DFT results

[r²SCAN+D3(BJ)] Nb2Mo2O11 [R-3m], Ta substituting for Mo, 1 in 4: substitution energy = 0.07 eV
[TM] lithium niobite [P63/mmc], Zn dopant on a Li site, 1 out of 8 (remark: doubtful: it includes the strain energy of another functional's geometry): substitution energy = 4.49 eV
[r²SCAN] L12-ordered CoPt3, Pd dopant on a Co site, 1 out of 8: substitution energy = 0.34 eV
[r²SCAN] SrMgZn2F8 [Cmmm], Ga substituting for Zn, 1 in 8 (remark: doubtful: a missing or small moment may come from starting with too little spin, or none): substitution energy = 1.64 eV
[GGA-PBEsol] ilmenite cadmium metastannate, Y dopant on a Sn site, 1 out of 8: substitution energy = -2.28 eV
[LDA] yttrium silicide (Y3Si2) [P4/mbm], La dopant on an Y site (4-fold site), 1 out of 18 (remark: doubtful: it includes the strain energy of another functional's geometry): substitution energy = 0.75 eV
[SCAN+rVV10] A15 Mo3Ir, Sn dopant on an Ir site, 1 out of 8: substitution energy = 1.00 eV
[r²SCAN] AlBNP [Pmc21], Ge dopant on a B site, 1 out of 8: substitution energy = 2.33 eV
[GGA-PBEsol] MgCo2Sn [P4/mmm], Ga substituting for Sn, 1 in 8: substitution energy = -0.19 eV
[MACE-MPA-0 (machine-learned potential)] Zr2Ta2AlC3 [P3m1], B substituting for C (site 4 of 6), 1 in 24: substitution energy = 0.75 eV
[TM] Nb2Mo2S3Se5 [P3m1], Ta dopant on a Nb site (site 2 of 2), 1 out of 6 (remark: doubtful: it includes the strain energy of another functional's geometry): substitution energy = 0.10 eV
[PET-MAD-S 1.6 (machine-learned potential)] zirconium monogermanide [Pnma], Ta dopant on a Zr site, 1 out of 16: substitution energy = 1.66 eV
[r²SCAN+D3(BJ)-ATM] Ga2SeS [Pmn21], Bi dopant on a Se site (site 1 of 2), 1 out of 8 (remark: doubtful: it includes the strain energy of another functional's geometry): substitution energy = 2.52 eV
[LDA] vanadium tungsten boride (VW2B2) [P4/mbm], Ti dopant on a vanadium site, 1 out of 6 (remark: doubtful: it includes the strain energy of another functional's geometry): substitution energy = -0.21 eV
[SevenNet-l3i5 (machine-learned potential)] CaTiGe2O7 [C2], P substituting for O (site 2 of 4), 1 in 21: substitution energy = 5.21 eV
[SevenNet-0 (machine-learned potential)] Hg2ZnSTe2 [Cm], Sb dopant on a Te site (site 2 of 4), 1 out of 12: substitution energy = 0.43 eV
[BEEF-vdW] magnesium lanthanum cobalt carbide (MgLa2CoC) [P4/mmm], B dopant on a C site, 1 out of 6 (remark: doubtful: it includes the strain energy of another functional's geometry): substitution energy = 0.45 eV
[HSE06+D3(BJ)] Hf2ZrTiS8 [P1], N substituting for S (site 8 of 8), 1 in 16 (remark: doubtful: it includes the strain energy of another functional's geometry): substitution energy = 2.19 eV
[OFR2] Ga7P4Sb3 [Cm], As dopant on a Sb site (site 1 of 3), 1 out of 9 (remark: doubtful: it includes the strain energy of another functional's geometry): substitution energy = -0.79 eV
[r²SCAN+SOC] Li2SrSnSe4 [I-42m], Cd substituting for Li, 1 in 8 (remark: doubtful: it includes the strain energy of another functional's geometry): substitution energy = 2.64 eV
[LDA] lanthanum rhodium silicide (La2RhSi3) [P6/mmm], Ge dopant on a Si site, 1 out of 12 (remark: doubtful: it includes the strain energy of another functional's geometry): substitution energy = 0.08 eV
[SCAN+rVV10] MgCuIn4 intermetallic [I4/mcm], Ag dopant on a Cu site, 1 out of 4 (remark: doubtful: it includes the strain energy of another functional's geometry): substitution energy = -0.15 eV
[LDA] Rh2CoAl4 intermetallic [P4/mmm], Ni dopant on a Rh site (site 1 of 2), 1 out of 8: substitution energy = 0.81 eV
[SevenNet-0 (machine-learned potential)] delta-lithium aluminate, Hg dopant on an Al site, 1 out of 10: substitution energy = 8.72 eV
[GGA-PBEsol] barium scandium zirconium oxide (Ba3Sc2ZrO9) [P-3m1], Ti dopant on a Sc site, 1 out of 4: substitution energy = -1.96 eV
[MACE-MPA-0 (machine-learned potential)] niobium ditelluride, Fe dopant on a Nb site in a sheet, 1 out of 12: substitution energy = 1.32 eV
[BLYP] InGa2Al3Sb6 [Cm], Ge substituting for Ga (site 2 of 2), 1 in 6 (remark: doubtful: it includes the strain energy of another functional's geometry): substitution energy = 0.73 eV
[PBEsol+D3(BJ)] Na3TeH [P63/mmc], As substituting for Te, 1 in 6 (remark: doubtful: it includes the strain energy of another functional's geometry): substitution energy = 2.57 eV
[PET-OMAD-S (machine-learned potential)] LaPt4Zn6 [P-6m2], Ag substituting for Zn (11-fold site), 1 in 18: substitution energy = 0.86 eV
[rVV10] ditungsten trinitride [P63/mmc], C dopant on a N site (3-fold site), 1 out of 24: substitution energy = 2.13 eV
[PET-OMat-S (machine-learned potential)] Ga7P6As [R3m], Ge dopant on a Ga site (site 6 of 7), 1 out of 21: substitution energy = 1.16 eV
[TM] Y2Pd4CuGa3 intermetallic [C222], Ag dopant on a Pd site (site 2 of 3), 1 out of 12 (remark: doubtful: it includes the strain energy of another functional's geometry): substitution energy = 1.20 eV